DFT results

[r²SCAN+SOC] AlWO4 (Cmmm), O-site Si (next to 1 Al and 2 W), dopant: Si, 25%: electronic DOS in a window of about ±0.4 eV centered on the Fermi energy = 0.287 states/eV per atom
[hybrid DFT (HSE06)] Hf4GeC2S (P-6m2), neutral Hf vacancy (site 2 of 2), 32-atom cell: electronic DOS in a window of about ±0.4 eV centered on the Fermi energy = 0.228 states/eV per atom
[mBEEF] CrIrSc2O8 (Cmmm): electronic DOS in a window of about ±0.4 eV centered on the Fermi energy = 0.363 states/eV per atom, spin polarization around the Fermi energy = 51.82 %, largest atomic spin magnetic moment = 1.817 μ_B
[hybrid DFT (HSE06)] Pd2YSi (P6_3/mmc): electronic DOS in a window of about ±0.4 eV centered on the Fermi energy = 0.375 states/eV per atom
[revTPSS] Sb7As (Fmm2) (remark: doubtful): electronic DOS in a window of about ±0.4 eV centered on the Fermi energy = 0.185 states/eV per atom
[SCAN+rVV10] Bi3Ca9N2 (P-3m1), neutral C interstitial, 28-atom supercell: electronic DOS in a window of about ±0.4 eV centered on the Fermi energy = 0.119 states/eV per atom
[DFT-LDA] FeRuSrGe2 (I-4m2): electronic DOS in a window of about ±0.4 eV centered on the Fermi energy = 0.802 states/eV per atom, spin polarization around the Fermi energy = -49.14 %, largest atomic spin magnetic moment = 2.030 μ_B
[DFT (r2SCAN)] Sn2RuLa5 (Pbam): electronic DOS in a window of about ±0.4 eV centered on the Fermi energy = 0.803 states/eV per atom
[AM05] yttrium disilicide (P6/mmm), Y-site Ag, 1 out of 8: electronic DOS in a window of about ±0.4 eV centered on the Fermi energy = 0.483 states/eV per atom
[hybrid DFT (HSE06)] ScTiCu4Al2 (Fddd): electronic DOS in a window of about ±0.4 eV centered on the Fermi energy = 0.244 states/eV per atom
[hybrid DFT (HSE06)] CsCl-type cobalt monosilicide (Pm-3m), Co-site Nb, 1 out of 16: electronic DOS in a window of about ±0.4 eV centered on the Fermi energy = 0.154 states/eV per atom, spin polarization around the Fermi energy = 30.86 %, total spin moment per cell = 12.62 μ_B, largest atomic spin magnetic moment = 1.134 μ_B
[SG4] Pb4Ni3La4 (R3), neutral Ni-on-Pb antisite defect (7-fold site), 33-atom supercell: electronic DOS in a window of about ±0.4 eV centered on the Fermi energy = 0.782 states/eV per atom